DFT results

We ran GGA-PBEsol on AlCaSiH (space group P3m1) and found that its heat of formation is -0.4 eV per atom.

When NbTiSiGe (space group Cmm2) is calculated with GGA-PBEsol, the electron-phonon resistivity at 300 K is 43 μΩ-cm.

When Al₅BN₆ (space group P31m) is calculated with PET-OMAD-S (machine-learned potential), the GH is 135.2 GPa, the VRH Young's modulus is 335.6 GPa, the maximum zone-centre vibrational frequency of the computational cell is 797.1 1/cm, the energy relative to the composition-weighted average of AlN and BN in their P63mc forms is 107.5 meV atom⁻¹, the polycrystalline Poisson's ratio ν (Hill average) is 0.241 and the empirical Vickers hardness estimate is 20.42 GPa.

We ran GGA-PBEsol on Ga₃Sr₃Si₂GeH₃ (space group R3) (remark: doubtful) and found that its one-third of the trace of the high-frequency dielectric tensor is 15.78 and its long-wavelength refractive index n∞ averaged over polarisation directions is 3.972.